Crystal, Case, Theory, Zero-point energy correction [eV]
gaseous VCl3(OEt)⁺, "singlet, cation of: trichloro(ethoxo)vanadium", ωB97X-D3(BJ), 2.069
gaseous FeCpCl, name: chloro(cyclopentadienyl)iron, ωB97X-D3(BJ), 2.307
gaseous OBr2, name: oxygen dibromide, ωB97X-D3(BJ), 0.093
gaseous TeI2, name: tellurium diiodide, ωB97X-D3(BJ), 0.033